First-principles data

compound  space group  theory  highest mode slope [cm-1/GPa]  highest mode Gruneisen parameter  least Gruneisen parameter of modes from 50 cm-1  bulk modulus [GPa]  expt.
Ti5Si4  No. 62  r²SCAN  4.6  1.39  0.9  150  -
Na3ErV2O8  No. 14  r²SCAN  5.0  0.32  -1.0  62  -
MnCu4Sn  No. 216  r²SCAN  5.5  2.08  1.1  126  -
MnP-type RhAs  -  r²SCAN  2.1  1.39  0.9  171  -
Ca4SbAsO  No. 107  r²SCAN  15.9  2.26  -0.3  54  -
FeAl2O4  I41/amd  r²SCAN+U  4.5  1.18  0.03  206  FeAl2O4 (spinel, Fd-3m): bulk modulus 210.3 GPa (298 K, adiabatic, ultrasonic pulse)
GaAl3As4  No. 215  r²SCAN  5.2  1.03  -1.2  75  -
PbSnTe2  No. 160  r²SCAN+rVV10  0.3  0.10  0.0  28  -
Ca2PN3  No. 64  r²SCAN  7.3  0.86  -0.5  129  -
Cs2LiAl3F12  No. 166  r²SCAN  7.4  0.59  -0.07  56  -
tetragonal PdS  -  r²SCAN  5.0  1.59  0.2  124  -
CdBeSe2  Pna21  r²SCAN  9.9  1.27  -1.1  64  -
TiRhAs  No. 62  r²SCAN  3.0  1.84  1.6  193  -
Pt2Al  No. 62  r²SCAN  2.9  1.99  1.9  223  -
HgCd3Te4  No. 115  r²SCAN+rVV10  4.7  1.30  1.3  43  -
MgZn3O4  No. 31  r²SCAN  6.0  1.52  -1.6  143  -